{"formula": "product complex of the gas-phase protolysis Sc(Me-amd)3 + HCl → Sc(Me-amd)2Cl + HMe-amd", "case": "singlet; HMe-amd: N,N'-dimethylacetamidine, Me-amd: N,N'-dimethylacetamidinate", "xc": "ωB97X-D3(BJ)", "Sc-N bond length (bond that breaks during the reaction) [angstrom]": 2.27, "Sc–N Mayer BO (bond cleaved in the reaction)": 0.37, "H-Cl bond length (bond that breaks during the reaction) [angstrom]": 2.18, "H–Cl Mayer BO (bond cleaved in the reaction)": 0.15, "Sc–Cl distance (bond formed in the reaction) [angstrom]": 2.46, "Mayer bond index of the Sc-Cl bond that the reaction creates": 0.79}
{"formula": "the transition state of the gas-phase ligand exchange Sc(N(CH3)2)3 + Si2H6 → ScH(N(CH3)2)2 + CH3N(CH3)SiH2SiH3", "case": "singlet path", "xc": "ωB97X-D3(BJ)", "r_Sc–N (breaking bond) [angstrom]": 2.08, "Mayer bond order of the breaking Sc–N bond": 0.58, "r_Si–H (breaking bond) [angstrom]": 1.54, "Mayer bond order of the breaking Si–H bond": 0.67, "Sc-H distance (forming bond) [angstrom]": 2.11, "Mayer bond order of the forming Sc-H bond": 0.27}